Simulation summary

We ran HSE06@PBE on K₂Na₃Ag₃Se₄ (space group Cm) (+2% equibiaxial strain in (001)) and found that its computed energy gap is 1.77 eV.
When Cu₄BN₂Cl (space group P4/mmm) is calculated with PBEsol, the enthalpy of formation is 0.14 eV/atom.
We ran WC on zinc-blende copper monoiodide (2 GPa) and found that its computed direct band gap is 1.081 eV. In experiments on CuI (sphalerite, F-43m) at ambient pressure, the band gap is 2.95 eV (298 K, direct).
We ran PET-OMat-S (machine-learned potential) on Ga₂AlAsSb₂ (space group Imm2) and found that its lowest Γ-point phonon frequency excluding acoustic modes (imaginary reported as negative) is 56.84 cm⁻¹.
When In₂GaPAs₂ (space group Imm2) (+0.5% equibiaxial strain in (100)) is calculated with PBE, the average volume per atom is 26.7 A^3/atom.
When W3GaN (space group Pm-3m) (-1.2% uniaxial strain along [001]) is calculated with PET-OMat-S (machine-learned potential), the energy relative to the unstrained structure is 3.275 meV atom⁻¹ and the uniaxial stress σ (positive in tension) is -6.229 GPa.
When iron disilicide (FeSi₂) (space group P4/mmm) (-1.5% [100] uniaxial strain) is calculated with LAK, the mean density of states in a window of roughly ±0.2 eV centred on EF is 0.304 states/eV per atom, the average band velocity magnitude at EF is 2.804 10⁵ m/s, the energy relative to the unstrained structure is 3.383 meV atom⁻¹ and the uniaxial stress σ (positive in tension) is -5.755 GPa.
When manganese gallium nitride (Mn₃GaN) (space group Pm3̄m) (ferromagnetic) is calculated with r2SCAN, the mean density of states in a window of roughly ±0.4 eV centred on EF is 0.830 states/eV per atom, the spin polarization ratio near the Fermi energy is -23.14 % and the largest local spin magnetic moment μ_spin is 2.674 Bohr magnetons. When Mn3GaN (cubic, Pm-3m) is measured, the ordered moment is 2.34 μB (for Mn, 4.2 K).
We ran r2SCAN on PbCdSSe (space group Pmm2) (fixed PbZnSSe cell) and found that its hole effective mass mh* harmonically averaged over directions is 0.600 m_0.
When ZnHgSeTe (space group R3m) (-3% equibiaxial strain in (101̄0)) is calculated with PBEsol, the energy relative to the unstrained structure is 11.97 meV atom⁻¹ and the mean in-plane stress σ∥ (positive = tensile) is -2.202 GPa.
When KVOSe (space group Pmm2) is calculated with PBEsol, the mean density of states in a window of roughly ±0.2 eV centred on EF is 0.410 states/eV per atom, the average band velocity magnitude at EF is 2.514 10⁵ m/s, the spin polarization ratio near the Fermi energy is 98.01 % and the largest local spin magnetic moment μ_spin is 1.821 Bohr magnetons.
When MoReSe₄ (space group P6̄m2) (6 GPa) is calculated with MS2, the mean density of states in a window of roughly ±0.2 eV centred on EF is 0.466 states/eV per atom.
We ran PBE+D3(BJ) on In₄TeSe₂S (space group P3m1) (remark: without LO-TO splitting) and found that its highest Γ-point phonon frequency is 248 cm⁻¹.
When BiMn₂VO₇ (space group Cm) is calculated with PBE0, the computed energy gap is 2.85 eV.
When MnPtAs (space group F4̄3m) (fixed MnPtSb cell) is calculated with r2SCAN, the mean density of states in a window of roughly ±0.2 eV centred on EF is 0.330 states/eV per atom, the average band velocity magnitude at EF is 6.867 10⁵ m/s, the spin polarization ratio near the Fermi energy is 39.60 % and the largest local spin magnetic moment μ_spin is 4.204 Bohr magnetons.
We ran PET-OMat-S (machine-learned potential) on Ru₂Co (space group P3̄m1) and found that its average volume per atom is 12.9 A^3/atom.